DFT results

Q: What does LAK on r2SCAN geometries give for 4H-SiC (P63mc) with B on 2.78% of the Si sites (1.3×10²¹ cm⁻³) (periodic array of neutral dopants, site beside 4 C (hexagonal), at the undoped r2SCAN lattice, site symmetry 3m, no spin-orbit coupling) (remark: the same calculation in HSE06 missed its lab check; another form is close in energy, and other methods may prefer it)?
A: The calculated Δ(E_C − E_V) on doping for the host-like band edges is -0.053 eV.

Q: What does DFT-r2SCAN give for Bi-doped SiGe (F-43m, 8.7×10²⁰ cm⁻³, 3.7% of Si sites substituted) (ordered alloy, periodic array of neutral dopants, at the undoped r2SCAN lattice, no spin-orbit coupling) (remark: the same calculation in HSE06 missed its lab check)?
A: The calculated Δ(E_C − E_V) on doping for the host-like band edges is -0.050 eV.